Calculated properties

Mo8Ir [I4/mmm], on the lattice of V8Ir; r2SCAN; avg. NN distance rNN: 2.559 Å; avg. NN distance at the Mo site (8 neighbors): 2.581 Å